Calculated properties

- CsSrBr3 (space group R3c), (11-20) surface, 12.5 Å film: SCAN+rVV10 ionization energy 6.8 eV
- Pt$_{2}$Ni (space group I4/mmm), (001)-oriented surface, 22.0 Å thick film: HSEsol (remark: doubtful: it includes the strain energy of another functional's geometry) surface energy 2.0 J/m²
- SnGeO$_{3}$ (space group P2$_{1}$/c), 2D form, 2-layer slab: r2SCAN meta-GGA ionization energy 6.1 eV
- TaPt$_{2}$Si$_{3}$ (space group Pmc2$_{1}$): r2SCAN+SOC (remark: doubtful: it includes the strain energy of another functional's geometry) formation energy -0.6 eV per atom